When orthorhombic zinc silicon nitride is calculated with WC, the mean electron effective mass is 0.33 electron masses.

When Ca3SrPo4 in Pm-3m (+1.5% (110) biaxial strain) is calculated with DFT-r2SCAN, the mean electron effective mass is 0.37 electron masses.

We ran r2SCAN+rVV10 on BaSr3O4 in Cmmm (remark: doubtful) and found that its mean electron effective mass is 0.52 electron masses.

We ran optPBE-vdW on potassium mercury selenide (K2HgSe2) in C2/m and found that its mean electron effective mass is 0.36 electron masses.